DFT results

amorphous SiO2 with 4.1 OH per 100 Å² of surface, reaction [C4H10O3P]* + Ru(dmbd)(CO)3 → [C4H10O3P]Ru(dmbd)(CO)2* + CO (Ru(dmbd)(CO)3 = tricarbonyl(2,3-dimethylbutadiene)ruthenium) at a full inhibitor layer of butylphosphonic acid (bound by BuPO3H2 + OH* → PC4H10O3* + H2O; 3.4 per nm²), 1.45 nm² cell, gas at 10 Pa by transition-state theory on HSE06-D3(BJ)//r²SCAN+rVV10 (remark: not checked against measurements; an unconfirmed saddle; one patch of a glass that a learned potential made; the slab has a lower form; with estimated vibrations) → Arrhenius activation energy for reaction from the adsorbed state (250 °C) 1.55 eV, common logarithm of the forward reaction rate coefficient (per second, from the adsorbed state) at 250 °C -1.3, log10 of the rate constant of the reverse reaction in s⁻¹ at 250 °C 10.0, log10 of the probability of reaction per gas-surface collision at 250 °C -14.6
Si in place of one Sc atom 2.6 Å below the Al/Sc-terminated Al3Sc(111) surface by BEEF-vdW on rescaled rev-vdW-DF2 geometries (remark: the same calculation in rev-vdW-DF2 missed its lab check on pure metals) → Si_Sc defect formation energy with chemical potentials from solid Si and solid Sc 2.79 eV, energy of segregation from the corresponding site 4.9 Å deep to this site (negative if favorable) -0.35 eV
tantalum monoboride (Cmcm, No. 63), r2SCAN structure, axes c < a < b by HSE06 + Boltzmann transport with a constant mean free path (remark: the same calculation in r2SCAN missed its lab check) → low-field ordinary Hall constant at 295 K for a field applied along the a direction (positive if hole-like) -5.92 ×10⁻¹⁰ m³/C, ordinary Hall coefficient for B ∥ b and ωcτ ≪ 1 at 295 K (RH < 0 for electrons) -4.36 ×10⁻¹⁰ m³/C, ordinary Hall resistivity per unit field ρH/B at 295 K for weak B along c (negative for electron-like conduction) -9.10 ×10⁻¹⁰ m³/C, orientation-averaged normal Hall coefficient at 295 K (low field, negative for n-type conduction) -6.46 ×10⁻¹⁰ m³/C
3R-molybdenum(IV) sulfide, interstitial Cr (Cr_i), with the pure elements as reservoirs by r²SCAN+rVV10 with HSE06 band edges (remark: a lower state may be missing; not checked against measurements) → formation energy with the Fermi level at midgap 0.86 eV, equilibrium charge state for a mid-gap Fermi level 1 e
WF(ads) + H(ads) → W(ads) + HF(ads) on Si-terminated tetragonal WSi2(112) by optB88-vdW//rev-vdW-DF2 (remark: this method puts whole depositions too far uphill) → reaction energy E_rxn, non-interacting separate adsorbates 2.63 eV
clean (111) surface of iridium, surface Ir atom (bonded to H and 9 Ir, and to Si of the adsorbate; 0.2 Å above the adsorbate-free surface's top heavy atom) beside reacted SiHCl3 (split into Cl2Si (on Ir), H (on Ir) and Cl (on Ir)), coverage 0.98 per nm² by r²SCAN ΔSCF on r²SCAN+rVV10 geometries (remark: its lab check passed, but had no case like this; other products may be lower) → binding energy Eb of the iridium 4f7/2 level with respect to the Fermi energy after calibration to one experimental line 60.80 eV, Ir 4f7/2 binding energy shift relative to the substrate peak -0.01 eV, Ir 4f7/2 XPS shift due to initial-state effects, measured from the substrate's own peak -0.31 eV, Ir 4f7/2 final-state shift vs. the substrate line 0.30 eV
slab model of the orthorhombic Pca21 ZrO2 (010) surface (free-standing, 6 cation layers), polar axis c, with 4 H2O taken up on each face per 27 Å² cell by r²SCAN+rVV10 (remark: not checked against measurements; some molecules are loosely bound and turn easily; sensitive to the arrangement of H) → out-of-plane distance between metal-ion layers 1 and 2, numbered from the termination with the higher vacuum level 2.336 Å, out-of-plane distance between metal-ion layers 2 and 3, numbered from the termination with the higher vacuum level 2.705 Å, out-of-plane distance between metal-ion layers 3 and 4, numbered from the termination with the higher vacuum level 2.369 Å, out-of-plane distance between metal-ion layers 4 and 5, numbered from the termination with the higher vacuum level 2.685 Å, out-of-plane distance between metal-ion layers 5 and 6, numbered from the termination with the higher vacuum level 2.480 Å
gas-phase reaction Mo(NtBu)2(StBu)2 → Mo(NtBu)2(StBu) + StBu by a collision-limit estimate on PBE0-D3(BJ) (remark: not checked against measurements) → log10 of an upper bound on the high-pressure rate constant in s⁻¹ at 200 °C -16.0, log10 of an upper bound on the high-pressure rate constant in s⁻¹ at 300 °C -9.5, log10 of an upper bound on the high-pressure rate constant in s⁻¹ at 400 °C -5.0
pristine RuAl(110), surface Ru atom (bonded to H, 6 Al and 4 Ru, and to B of the adsorbate; 0.1 Å above the adsorbate-free surface's top heavy atom; one of 2 alike) beside intact adsorbed BH3, coverage 1.00 per nm² by PBEsol ΔSCF on r²SCAN+rVV10 geometries (remark: its lab check passed, but had no case like this; partly dissociated, with a bond stretched by over 18%; its calibration, in a metal, may not carry over) → binding energy Eb of the ruthenium 3d5/2 level with respect to the Fermi energy after calibration to one experimental line 279.02 eV
indium gallium zinc oxide (P2/m, No. 10), Cr dopant on a Ga site (Cr_Ga), Ga and Zn ordered in rows, charge +2, spin 1/2, about Cs symmetry, nucleus: In with 6 O at 2.14 to 2.40 Å, 3.61 Å from the atom with the most spin by r²SCAN on HSE06 geometries → e²Qq/h of ¹¹⁵In 241 MHz, site spin magnetisation (Voronoi-cell integration) 0.000 electrons
4H-carborundum, F-F pair (F_i–F_i), in its lowest form at each charge by HSE06 (remark: the pair may not be bound; not checked against measurements) → V_rel (q = -2, EF = VBM) 17.8 Å³, charge-state -2 relaxation volume, Fermi level pinned to the conduction band edge 17.0 Å³, gradient of formation energy against tensile biaxial strain, (001) plane, charge -2, p-type limit (EF at VBM) -375 meV/%, strain sensitivity of the charged-state formation energy at the VBM, q = -2, uniaxial tensile stress along [100], signed per unit tensile strain -148 meV/%
amorphous Ta2O5 with 4.7 OH per 100 Å² of surface, tricarbonyl(trimethylenemethane)ruthenium adsorbed on a full inhibitor layer of acetylacetone (enol) (bound by Hacac + OH* → C5H7O2* + H2O; 3.1 per nm²), less one molecule per cell,, 1.27 nm² cell by optB88-vdW//r²SCAN+rVV10 (remark: not checked against measurements; one patch of a glass that a learned potential made; the slab has a lower form) → molecular adsorption energy (negative if bound) -1.08 eV
Si–Si bond scission by OH⁻ in water for the silicon model cluster Si(OH)3–SiH2OH, 3 further explicit waters, etchant at 1 mol/L, associative path by LC-ωPBE-D3(BJ)/SMD//B3LYP-D4 (remark: this method missed its lab check) → relative Gibbs energy of the pre-reactive complex (25 °C, separated reactants as zero) -10.3 kJ/mol, ΔG‡(TS1) vs. separated reactants (Si–O formation, 25 °C) 37.0 kJ/mol, ΔG for forming the first intermediate, an adduct, from the separate reactants at 25 °C 12.3 kJ/mol, G_rel of the second TS (Si–Si bond rupture, 25 °C, zero at the isolated reactants) 44.2 kJ/mol, ΔG of the second intermediate vs. separated reactants (bond broken, new group bound to the center, 25 °C) 8.9 kJ/mol, ΔG(separated reactants → H-transfer TS3) at 25 °C 2.6 kJ/mol
AlMe2Cl adsorbed on GaAs(110), with one OH on each top Ga and one H on each top As, coverage 0.74 per nm², intact by RPBE-D3//r²SCAN+rVV10 (remark: not checked against measurements; counts from the monomer, though the vapour can be largely dimers; the surface is metastable, as it has a lower form; at best metastable, as a reacted form is lower in r2SCAN+rVV10) → adsorbate binding energy Eb (more negative = stronger binding) -1.67 eV
oxygen vacancy in 2:1:1 amorphous In-Ga-Zn oxide (In:Ga:Zn cation ratio), Fermi level at the conduction band minimum, against ½O2 by HSE06 (relaxed in HSE06) (remark: a learned potential made the glass; not checked against measurements) → site-to-site variation (standard deviation) of ΔHf for the defect with charge +2 0.71 eV
gas-phase reaction SiH3Cl → SiH2 + HCl by transition-state theory on CCSD(T)//ωB97M-V (remark: not checked against measurements; the saddle lies below the separated products) → log10 of the high-pressure-limit unimolecular rate constant k∞ in s⁻¹ at 200 °C -19.9, log10 of the high-pressure-limit unimolecular rate constant k∞ in s⁻¹ at 300 °C -13.9, log10 of the high-pressure-limit unimolecular rate constant k∞ in s⁻¹ at 400 °C -9.7